First-principles data

1. Hg2BaLi3 (space group P6/mmm): r2SCAN ratio of the second-greatest to the greatest of the three principal plasma energies 0.78
2. ZnSrSb2 (space group Pnma): r2SCAN+rVV10 (remark: only rough, in a semimetal) ratio of the second-greatest to the greatest of the three principal plasma energies 0.78
3. BiSr (space group Cmcm): r2SCAN ratio of the second-greatest to the greatest of the three principal plasma energies 0.75
4. LiMg4Au5Ge5 (space group I-4): r2SCAN ratio of the second-greatest to the greatest of the three principal plasma energies 1